{"compound": "Mn3RhPt12", "space_group": "P4/mmm", "method": "r²SCAN", "density of states at the Fermi level with spin-orbit coupling [per eV per atom]": 0.88, "cohesive energy with SOC [eV atom⁻¹]": 5.16}